DFT results

tetragonal Bi3Ba7O2 (space group I4/mmm) was studied in r²SCAN+rVV10, where its shortest Ba–O bond length equals 2.68 Å and its shortest Ba–Bi bond length equals 3.53 Å.